Crystal, Space group, Functional, Atomic volume [A^3/atom]
Ti2SnSe6, P-3m1, r²SCAN+rVV10+SOC, 24